InGaZnO$_{4}$ (IGZO) (space group P2/m, No. 10), Au on the Ga site (Au$_\text{Ga}$), Ga and Zn ordered in rows, charge +1, spin 1/2, about Cs symmetry, nucleus: Ga with 5 O at 1.89 to 2.10 Å, 2.1 Å from the atom with the most spin; DD-PBE0 on HSE06 geometries; ⁶⁹Ga quadrupolar coupling constant C$_{Q}$ 19.6 MHz; spin density integrated over the atom's Voronoi cell -0.005 electrons
wurtzite gallium nitride, interstitial Ni atom (Ni$_\text{i}$), charge +1, spin 1/2, about Cs symmetry, nucleus: Ga with 4 N at 1.90 to 2.04 Å and 1 Ni at 2.38 Å, 2.38 Å from the atom with the most spin; r²SCAN on HSE06 geometries (remark: the sign means little, as η is near 1); ⁶⁹Ga quadrupolar coupling constant C$_{Q}$ 28.4 MHz